crystal & space group & system & functional & remark & principal ¹⁷⁷Hf hyperfine value (smallest in size) [MHz] & principal ¹⁷⁷Hf hyperfine value (middle in size) [MHz] & principal ¹⁷⁷Hf hyperfine value (largest in size) [MHz] \\
\hline
o-hafnium dioxide & #29 & Si–vacancy defect pair (Si$_{Hf}$–v$_{O}$), charge +1, spin 1/2, on the O site with 4 Hf at a mean 2.18 Å, about C1 symmetry, nucleus: Hf with 7 O at 2.06 to 2.24 Å, 3.77 Å from the atom with the most spin & HSE06 & hardly checked against measurements for such a metal; the electron may be partly the host's own; the orbital term is left out, and may be large; the isotropic part lacks core polarization & 12.2 & 12.3 & 13.8 \\